Computed values

optB88-vdW//r2SCAN+rVV10 gives the reaction O-H* + MoCl5 → O-MoCl4* + HCl at a full inhibitor layer of trimethoxy(propyl)silane (bound by Si(nPr)(OMe)3 + H* → SiC5H13O2* + CH4O; 2.5 per nm²) on a-HfO2 with an OH site density of 6.7 sites/nm² (cell footprint 1.19 nm²) (remark: not checked against measurements; from a constrained structure, not a true saddle; one patch of a glass that a learned potential made; the true top may be higher) a transition-state energy (relative to the separated reactants) of 1.10 eV, an activation barrier (from the adsorbed state) of 1.93 eV and a shift of the transition-state energy by the inhibitor (inhibited less uninhibited surface, each at its best site) of 2.99 eV. transition-state theory on rev-vdW-DF2//r2SCAN+rVV10 gives MoO2Cl2 adsorbed on a full inhibitor layer of iodoethane (bound by EtI → C2H5* + I*; 1.7 per nm²) on TiN (100), bare (surface cell area 1.78 nm², p = 10 Pa) (remark: not checked against measurements; with estimated vibrations) a log10 of the equilibrium fractional coverage by the intact molecule, ignoring reactions (400 °C) of 0.0. transition-state theory on optB88-vdW//r2SCAN+rVV10 predicts that the reaction MoCl5 → MoCl4* + Cl* at a full inhibitor layer of butanethiol (bound by BuSH → C4H9S* + ½ H2; 5.3 per nm²) on W(110) with a (2×1) array of threefold-coordinated O adatoms at a coverage of 0.5 ML (surface cell area 1.70 nm², p = 10 Pa) (remark: not checked against measurements; a higher saddle may lie on the way; an inhibitor lifts off the surface, over an unknown barrier; an unconfirmed saddle; each molecule is taken to wait as the bound ion; includes a rearrangement of the surface; the adsorbed precursor is ionized, so this holds only at about one per cell; the inhibitors move aside, over an unknown barrier; with estimated vibrations) has a log10 of the rate constant of the reaction from the adsorbed state in s⁻¹ (400 °C) of -5.0. HSE06-D3(BJ)//r2SCAN+rVV10 predicts that the reaction O-H* + HfCp(NMe2)3 → O-Hf(C5H5)(NMe2)2* + HNMe2 (HfCp(NMe2)3 = (cyclopentadienyl)tris(dimethylamido)hafnium) at a full inhibitor layer of (dimethylamino)dimethyl(octyl)silane (bound by SiMe2(nOct)(NMe2) + H* → SiC10H23* + C2H7N; 2.8 per nm²) on a-SiO2 with an OH site density of 4.1 sites/nm² (cell footprint 1.45 nm²) (remark: not checked against measurements; from a constrained structure, not a true saddle; one patch of a glass that a learned potential made; the slab has a lower form) has a transition-state energy (relative to the separated reactants) of 3.87 eV, an activation barrier (from the adsorbed state) of 4.95 eV and a shift of the transition-state energy by the inhibitor (inhibited less uninhibited surface, each at its best site) of 5.54 eV.